DFT results

crystal; system; functional; remark; log10 of the uptake rate on Mo(110) over that on hydroxylated Si3N4 (150 °C); log10 of the uptake rate on Mo(110) over that on hydroxylated Si3N4 (250 °C); log10 of the uptake rate on Mo(110) over that on hydroxylated Si3N4 (350 °C)
adsorbate-free Mo(110) paired with beta-Si3N4(0001) having 6.0 OH and 6.0 NH per square nanometre; initial uptake of bis(acetylacetonato)dioxomolybdenum with no inhibitor, precursor at 10 Pa; transition-state theory on rev-vdW-DF2//r2SCAN+rVV10 (no better than guessing on published processes); "this method missed its lab check on sticking probabilities; first steps on ideal surfaces, not a film's selectivity; the slab has a lower form; this approach missed its lab check on selectivity; uptake on Mo(110) may be too high"; 2.0; 3.0; 3.6